| Compound | Space group | Case | Method | Remark | Result |
|---|---|---|---|---|---|
| reaction Ru(CH2CHCH2)2(cod)(g) + 14 (CH3)2NNH2(g) → Ru(s) + 14 CH3NCH2(g) + 14 HCN(g) + 25 H2(g) | - | cod: 1,5-cyclooctadiene | r2SCAN+rVV10//rev-vdW-DF2 | this method missed its lab check, putting depositions too far uphill | ΔE_elec of reaction 30.31 eV; Gibbs reaction energy at 200 °C, all gases at 1 bar each -3.49 eV; Gibbs reaction energy at 300 °C, all gases at 1 bar each -9.04 eV; Gibbs reaction energy at 400 °C, all gases at 1 bar each -14.67 eV |
| lutetium monosilicide | Cmcm, orthorhombic | interstitial Si, in an open site, not as a dumbbell, lowest such form found | r2SCAN + dilute-defect thermodynamics with r2SCAN vibrations | not checked against measurements | log10 of the equilibrium defect concentration per lattice site at 400 °C in the stoichiometric crystal -24.7; log10 of the equilibrium defect site fraction (per lattice site) at 400 °C, 0.2 at.% Lu excess -37.4; log10 of the equilibrium defect site fraction (per lattice site) at 400 °C, 0.2 at.% Si excess -16.1 |
| 4H-carborundum | - | C-site Be, 4H polytype, quasi-cubic (k) C site, charge -2, no free-carrier scattering, 1e20 defects/cm³ | HSE06 (partly with r2SCAN force constants) + T-matrix and Boltzmann transport | the same calculation in r2SCAN missed its lab check on dopants that give free carriers; the defect's scattering is probably a little low; the change in the bonds probably reaches beyond the atoms calculated | lattice thermal conductivity perpendicular to the c axis at 300 K 305 W/m·K; lattice thermal conductivity along the c axis at 300 K 262 W/m·K |
| one Rh atom on free-standing monolayer 1H-MoS2 with two S vacancies, one in each face and as close as they can be, at 4% biaxial tension | - | - | RPBE on r2SCAN+rVV10 geometries | the same calculation in r2SCAN+rVV10 missed its lab check; may not be converged | relative energy of the permeation transition state (reference: isolated atom) -3.54 eV; transition-state energy for passing through the sheet, relative to an adatom on the pristine sheet -0.93 eV |